DFT results

CdInAlO4 in R3m by DFT (PBE) => directional harmonic mean hole mass ⟨1/mh*⟩⁻¹ 2.965 m0, GH 40.48 GPa, Young's modulus E in the Hill approximation 111.2 GPa, single-crystal elastic constant C11 199.6 GPa, single-crystal elastic constant C12 106.1 GPa
Ge1 O8 Si1 Sn2 in Immm by DFT (PBEsol) => directional harmonic mean hole mass ⟨1/mh*⟩⁻¹ 1.322 m0
B3 Li1 S6 Sr1 in Cc by PBE+D3 => directional harmonic mean hole mass ⟨1/mh*⟩⁻¹ 1.841 m0
Al3 In1 N6 Sc2 in P31m by DFT (PBEsol) => directional harmonic mean hole mass ⟨1/mh*⟩⁻¹ 3.362 m0, GH 67.06 GPa, Young's modulus E in the Hill approximation 177.2 GPa, single-crystal elastic constant C11 258.5 GPa, single-crystal elastic constant C12 110.9 GPa
Se4 Sn1 Zr1 in I-4 by r²SCAN+rVV10 (remark: doubtful) => directional harmonic mean hole mass ⟨1/mh*⟩⁻¹ 0.688 m0
Ge3 Si2 Sn1 in Imm2 by r2SCAN meta-GGA => directional harmonic mean hole mass ⟨1/mh*⟩⁻¹ 0.112 m0
Hf1 O8 Si2 Sn1 in Imm2 by mBJ => directional harmonic mean hole mass ⟨1/mh*⟩⁻¹ 1.843 m0
I4 Mg1 Zn1 in P2/m, isolated sheet, 1 ML by rev-vdW-DF2 => directional harmonic mean hole mass ⟨1/mh*⟩⁻¹ 0.513 m0
Al1 Ga3 O8 Pb2 in P1 by DFT-LDA (remark: doubtful) => directional harmonic mean hole mass ⟨1/mh*⟩⁻¹ 1.984 m0
Cd2 Ge1 Hf1 O6 in R3 by DFT (PBE) => directional harmonic mean hole mass ⟨1/mh*⟩⁻¹ 2.284 m0
Al1 Ga2 In1 S6 in R3 by DFT-LDA => directional harmonic mean hole mass ⟨1/mh*⟩⁻¹ 0.591 m0, GH 36.09 GPa, Young's modulus E in the Hill approximation 96.68 GPa, highest phonon frequency at q = 0 for the cell used in the calculation 386.0 cm⁻¹, mixing energy relative to InGaS3 and AlGaS3 in the R3c structure 1.572 meV/atom, ν_VRH 0.339
Ba1 Cl2 F2 Sr1 in Imma by DFT (PBEsol) => directional harmonic mean hole mass ⟨1/mh*⟩⁻¹ 1.431 m0
Ge1 O8 Si2 Sn1 in C2 by DFT (PBEsol) => directional harmonic mean hole mass ⟨1/mh*⟩⁻¹ 3.415 m0, GH 21.75 GPa, Young's modulus E in the Hill approximation 43.06 GPa, highest phonon frequency at q = 0 for the cell used in the calculation 1070 cm⁻¹, mixing energy relative to SnSi3O8 and SnGe3O8 in the C2 structure 10.35 meV/atom
O4 Si1 Zr1 in Pmc21 by DFT (PBEsol) (remark: doubtful) => directional harmonic mean hole mass ⟨1/mh*⟩⁻¹ 3.694 m0
In2 S1 Se1 in P3m1, isolated sheet, 1 ML by PBE+D3(BJ) => directional harmonic mean hole mass ⟨1/mh*⟩⁻¹ 3.991 m0
B1 N1 in Fmm2 by rev-vdW-DF2 => directional harmonic mean hole mass ⟨1/mh*⟩⁻¹ 0.925 m0
Al2 Lu1 O9 Y3 in P31m by r2SCAN meta-GGA => directional harmonic mean hole mass ⟨1/mh*⟩⁻¹ 1.571 m0
RbSn4P3O12 in F-43c by LAK => directional harmonic mean hole mass ⟨1/mh*⟩⁻¹ 2.399 m0
Al1 As3 Ga4 P2 in R3m by r2SCAN meta-GGA => directional harmonic mean hole mass ⟨1/mh*⟩⁻¹ 0.200 m0
PbGeAs2 in Cm, sheet, 1 layer by PBE+D3(BJ) => directional harmonic mean hole mass ⟨1/mh*⟩⁻¹ 0.309 m0
Bi1 Na2 O6 V1 in R3 by revPBE (remark: doubtful) => directional harmonic mean hole mass ⟨1/mh*⟩⁻¹ 2.120 m0
Br3 Cs1 I3 Mg2 Rb1 in P-6m2 by DFT (PBEsol) (remark: doubtful) => directional harmonic mean hole mass ⟨1/mh*⟩⁻¹ 0.677 m0
Hg1 Mg1 O6 Zn4 in Cm by AM05 => directional harmonic mean hole mass ⟨1/mh*⟩⁻¹ 0.390 m0, mixing energy relative to MgZn2O3 and HgZn2O3 in the Cm structure 1.536 meV/atom
Mo1 S1 Se4 Te3 W3 in Pm by r²SCAN+rVV10 => directional harmonic mean hole mass ⟨1/mh*⟩⁻¹ 1.018 m0
GeHf2O6 in C2 by PW91 (remark: doubtful) => directional harmonic mean hole mass ⟨1/mh*⟩⁻¹ 4.118 m0
Ge1 Hf1 N8 Si4 in Pm by optB86b-vdW (remark: doubtful) => directional harmonic mean hole mass ⟨1/mh*⟩⁻¹ 3.027 m0
Be2 Br3 Cl1 in Cm by r²SCAN+D3(BJ) => directional harmonic mean hole mass ⟨1/mh*⟩⁻¹ 3.232 m0, mixing energy relative to BeBr2 and BeCl2 in the Ibam structure 2.470 meV/atom
Al1 As5 Ga2 In2 in Cm by DFT (PBEsol) (remark: doubtful: the gap is so narrow that the bands may be inverted) => directional harmonic mean hole mass ⟨1/mh*⟩⁻¹ 0.050 m0
Ga1 In1 S1 Se1 in P63mc by r²SCAN+D3(BJ) => directional harmonic mean hole mass ⟨1/mh*⟩⁻¹ 0.301 m0
In1 N5 Sc4 in Immm by r2SCAN meta-GGA => directional harmonic mean hole mass ⟨1/mh*⟩⁻¹ 0.482 m0
Al1 As2 Ga4 Sb3 in Imm2 by r2SCAN meta-GGA => directional harmonic mean hole mass ⟨1/mh*⟩⁻¹ 0.092 m0, mixing energy relative to Ga4AlSb5 and Ga4AlAs5 in the Imm2 structure 21.79 meV/atom
Cl6 Cu3 Li2 Na1 in P31m by DFT (PBE) (remark: doubtful) => directional harmonic mean hole mass ⟨1/mh*⟩⁻¹ 1.477 m0